First-principles data

HfPt<sub>2</sub>Cu (space group P4/mmm); r²SCAN; bulk resistivity times mean free path along the axis where the product is largest: 38.6 ×10⁻¹⁶ Ω m²